Compound	Case	Theory	Remark	Isotropic ⁶⁷Zn hyperfine coupling [MHz]	Principal ⁶⁷Zn hyperfine value (smallest in size) [MHz]	Principal ⁶⁷Zn hyperfine value (middle in size) [MHz]	Principal ⁶⁷Zn hyperfine value (largest in size) [MHz]
low-density a-InGaZnO4 model with ρ = 4.75 g·cm⁻³	Zn atom (neighbours O at 1.89, 1.90 and 2.04 Å; nearest metal In at 2.83 Å; 1.87 Å from the defect) at an O vacancy (charge +1; the missing O was bonded to 1 In, 1 Ga and 1 Zn; nearest metals Zn at 1.9 Å, In at 2.1 Å, Ga at 2.1 Å, Ga at 3.1 Å and Zn at 3.7 Å)	HSE06 on r²SCAN geometries	not checked against measurements; a learned potential made the glass; the isotropic part lacks core polarization; this form is never the stable one in HSE06	70.7	64.8	65.7	81.7